Computed values

compound  system  method  remark  result
SiH₄* → SiH₃* + H* on Mo(110) already carrying 5.3 × 10¹⁴ Cl adatoms/cm²  slab area 1.12 × 10⁻¹⁴ cm² per cell  harmonic transition-state theory on r²SCAN+rVV10//rev-vdW-DF2  the same calculation in rev-vdW-DF2 missed its lab check on clean surfaces' barriers; the layer rearranges into a higher form than its reference, and a lower one may exist  log10 of the reverse rate coefficient in s⁻¹ per surface site at 300 °C, for unit coverages of the reacting species 7.6; log10 of the reactive uptake coefficient at 300 °C, excluding site blocking by the layer 0.0
BHOC(CH₃)(CHC(CH₃)(O))* → acac* + BH* on Rh(211)  acac: acetylacetonate  harmonic transition-state theory on r²SCAN+rVV10//rev-vdW-DF2  the same calculation in rev-vdW-DF2 missed its lab check on barriers; the slab's lower magnetic state isn't used; further bonds break past the saddle  log10 of the reverse rate coefficient in s⁻¹ per surface site at 300 °C, for unit coverages of the reacting species 5.9
the reaction TiF4* + SiH3* → TiF3* + SiH3F* on Si-terminated C49-TiSi2(021) (axes a < c < b)  -  harmonic transition-state theory on r²SCAN+rVV10//rev-vdW-DF2  the same calculation in rev-vdW-DF2 missed its lab check on barriers; the surface itself rearranges; only an estimate, as no saddle converged; further bonds break past the saddle  log10 of the reverse rate coefficient in s⁻¹ per surface site at 300 °C, for unit coverages of the reacting species 6.8
the reaction Ru(CH2CHCH2)2(cod)* → Ru(CH2CHCH2)2* + cod* on Ru(0001)  cod: 1,5-cyclooctadiene  harmonic transition-state theory on RPBE//rev-vdW-DF2  it probably has a faster way to split; only an estimate, as no saddle converged  log10 of the reverse rate coefficient in s⁻¹ per surface site at 300 °C, for unit coverages of the reacting species -11.5; reactive sticking coefficient at 300 °C (log10) -21.1
SiFI₃* dissociation to SiFI₂* + I* over the hexagonal MoSi₂(101̄1) surface with Si termination  -  harmonic transition-state theory on RPBE//rev-vdW-DF2  an adsorbate has partly split; the surface itself rearranges  log10 of the reverse rate coefficient in s⁻¹ per surface site at 300 °C, for unit coverages of the reacting species -1.2
reaction MoCp2(NH)* → MoCp(NH)* + (Cp)* on Mo/N-terminated β-Mo2N(001)  -  harmonic transition-state theory on r²SCAN+rVV10//rev-vdW-DF2  the same calculation in rev-vdW-DF2 missed its lab check on barriers; the barrier may be far too high, as the path may not begin at the reactant's lowest pose  log10 of the reverse rate coefficient in s⁻¹ per surface site at 300 °C, for unit coverages of the reacting species -0.7
loss of one Cl atom from adsorbed Zn(C₂H₅)Cl to the Ir(111) surface, leaving Zn(C₂H₅)* and Cl*  -  harmonic transition-state theory on RPBE//rev-vdW-DF2  -  log10 of the reverse rate coefficient in s⁻¹ per surface site at 300 °C, for unit coverages of the reacting species 11.6; reactive sticking coefficient at 300 °C (log10) 0.0